Simulation summary

formula  symmetry  system  method  result
TmNbO4  C2/c  at 600 K  DFT (r2SCAN)  lattice thermal conductivity κL 2.8 W/(m·K); isotopically pure lattice thermal conductivity 2.8 W/(m·K); κL at 100 nm grain size 2.5 W/(m·K); phonon thermal diffusivity 0.87 mm²/s; isochoric volumetric heat capacity 3.22 MJ/(m³ K); heat-capacity-weighted anharmonic phonon linewidth as a percentage of frequency 5.2
CuGd₂RbS₄  Cmcm  at a temperature of 300 K  DFT (r2SCAN)  κL along a 4.4 W/(m·K); lattice thermal conductivity κl in the b direction 2.3 W/(m·K); c-axis phonon thermal conductivity kph 2.5 W/(m·K)